Computed values

crystal  symmetry  system  theory  remark  result
α-Ga2O3  R-3c  Zr on Ga's site, charge +1, no free-carrier scattering, averaged over directions  HSE06 (partly with r2SCAN force constants) + T-matrix and Boltzmann transport  the same calculation in r2SCAN missed its lab check on dopants that give free carriers; the defect's scattering is probably a little low  300 K lattice thermal conductivity at a defect density of 1E17 cm-3 14.7 W m⁻¹ K⁻¹; κph (T = 300 K, n_def = 1 × 10¹⁸ cm⁻³) 14.7 W m⁻¹ K⁻¹; lattice thermal conductivity at 300 K for a defect concentration of 1 × 10¹⁹ cm⁻³ 14.6 W m⁻¹ K⁻¹; lattice contribution to the thermal conductivity at 300 K with 1 × 10²⁰ defects per cm³ 13.8 W m⁻¹ K⁻¹; lattice thermal conductivity (LTC) with 1 × 10^21 defects/cm^3 at T = 300 K 10.2 W m⁻¹ K⁻¹
bare monoclinic HfO2(001)  -  etch step *HfBr2 + HBr(g) → *HfBr2-Br + H (on 1 O) (HBr splitting its H-Br bond; once the site has reacted with 2 HBr), 1.06 nm² cell  rev-vdW-DF2//r2SCAN+rVV10  not checked against measurements; the surface is metastable, as it has a lower form  activation energy from the adsorbed state 0.06 eV; TS energy relative to separated reactants -0.20 eV; effective activation energy Ea,eff (largest uphill climb from any state to a later one) 0.06 eV
Co at the (10-12)[1-210] symmetric tilt grain boundary in hcp Ru  -  substituting for Ru, 2.92 solute atoms per nm²  LDA + Landauer transport  the same calculation in r2SCAN missed its lab check on pure metals' clean boundaries; what a magnetic solute adds depends strongly on the functional; the functionals differ on the solute's moment; may not be converged; its magnetic state is unsure  change in specific resistance relative to the clean grain boundary -0.045 fΩ m²; specific resistance (resistance × area) 0.494 fΩ m²; average probability of electron reflection 46.2 %; Landauer–Büttiker conductance per unit area 0.9344 ×10¹⁵ S/m²
a-InGaZnO4 with 6.9 OH/nm²  -  etch step *Zn + *OH + HF(g) + H2O(g) → *Zn-F + H2O(g) + H2O(g) (HF turning OH into H2O, with H2O as the proton's relay, with its F going to Zn), cell area 1.16 nm²  r2SCAN+rVV10  not checked against measurements; one patch of a glass that a learned potential made; the surface is metastable, as it has a lower form  total adsorption energy of both molecules before reaction, negative if bound -1.83 eV; reaction energy ΔE = E(separated products) − E(separated reactants) 0.83 eV; best-site net reaction energy including product desorption, relative to the separated reactants -0.33 eV; ΔE_rxn (separated reactants → adsorbed products, before desorption) -1.59 eV